Q: What does r²SCAN+rVV10 give for GaPd₂Ba₆ (Fmmm)?
A: The spin polarisation at the Fermi level is -9 %.